Computed values

With GFN1-xTB (tight binding), we obtain for Be4CdTe5 in #119 a compression modulus of 76 GPa.
Calculations on HfPb2 in #63 with DFT (PBEsol) yield a compression modulus of 81 GPa.
Calculations on SrMg4O5 in #12 with MACE-MPA-0 (machine-learned potential) yield a compression modulus of 87 GPa.
With SevenNet-l3i5 (machine-learned potential), we obtain for MgHfAs2 in R-3m a compression modulus of 77 GPa.
Calculations on Sn4C3Ge in #121 with PET-MAD-S 1.6 (machine-learned potential) yield a compression modulus of 100 GPa.
With DFT (PBEsol), we obtain for YPt3P in #99 a compression modulus of 190 GPa.
Calculations on RuCu2Al2 in #8 with DFT (PBEsol) yield a compression modulus of 165 GPa.
With vdW-DF2, we obtain for NaSrCdBi in #216 a compression modulus of 23 GPa.